Computed values

Bi3GaS3Te2Se (space group #6) was studied in hybrid DFT (HSE06) (remark: doubtful: it includes the strain energy of another functional's geometry), where its ΔE_mix vs. Pm Bi3GaS3Te3 and Pm Bi3GaS3Se3 equals -1.689 meV per atom.